DFT results

With rev-vdW-DF2, we obtain for Bi8 S5 Se1 Te6 [Pm] a mean separation ⟨d⟩ between selenium and its 3 closest neighbors of 2.899 Å and a mean separation ⟨d⟩ between sulfur and its 3 closest neighbors of 2.955 Å.